Computed values

According to DFT-r2SCAN, Ni9AlGe2 [P4/mmm] has a density of 8.81 g/cm³, an energy above competing phases of 0 meV/atom, a cohesive energy of 4.74 eV/atom and a states at Fermi level of 0.58 per eV per atom.
At the DFT-r2SCAN level, In3GaN4 [Pmn21] shows a density of 6.77 g/cm³, an energy above competing phases of 15 meV/atom and a cohesive energy of 3.87 eV/atom.
According to DFT-r2SCAN, HfNb2S3 [P-62m] has a density of 7.90 g/cm³, an energy above competing phases of 64 meV/atom, a cohesive energy of 5.95 eV/atom and a states at Fermi level of 0.54 per eV per atom.
At the r2SCAN+rVV10 level, Sr5Cd3Sb3F7 [P4/nmm] shows a density of 5.63 g/cm³, an energy above competing phases of 37 meV/atom and a cohesive energy of 4.30 eV/atom.
According to DFT-r2SCAN, NaNd3Pt8 [R3m] has a density of 14.65 g/cm³, an energy above competing phases of -4 meV/atom and a states at Fermi level of 0.73 per eV per atom.
At the DFT-r2SCAN level, La2ScAlO6 [I4/m] shows a density of 6.16 g/cm³, an energy above competing phases of 25 meV/atom and a cohesive energy of 6.95 eV/atom.
At the DFT-r2SCAN level, Ni5ZnGa2 [Cmmm] shows a density of 9.09 g/cm³, an energy above competing phases of -7 meV/atom, a cohesive energy of 4.12 eV/atom and a states at Fermi level of 0.27 per eV per atom.
At the DFT-r2SCAN level, Ni3CuBe2Zn [I4mm] shows a density of 7.72 g/cm³, an energy above competing phases of 27 meV/atom, a cohesive energy of 4.16 eV/atom and a states at Fermi level of 0.29 per eV per atom.
At the r2SCAN+rVV10 level, LaCuSn [P63/mmc] shows a density of 7.17 g/cm³, a cohesive energy of 4.62 eV/atom and a states at Fermi level of 0.169 per eV per atom.
According to DFT-r2SCAN, ordered Hf0.25Ti0.75N [Cmmm] has a density of 7.80 g/cm³, an energy above competing phases of 31 meV/atom, a cohesive energy of 6.85 eV/atom and a states at Fermi level of 0.41 per eV per atom.
According to DFT-r2SCAN, Ca4Hf3GeO12 [P-1] has a density of 6.57 g/cm³, an energy above competing phases of 30 meV/atom and a cohesive energy of 6.62 eV/atom.
According to DFT-PBEsol, NiZnAl2 [P42/mnm] has a density of 4.99 g/cm³, an energy above competing phases of 50 meV/atom and a states at Fermi level of 0.19 per eV per atom.